Calculated properties

| crystal | symmetry | theory | bulk modulus B_0 [GPa] |
|---|---|---|---|
| La2Cu2Al5Ga | Amm2 | MACE-MPA-0 (machine-learned potential) | 78 |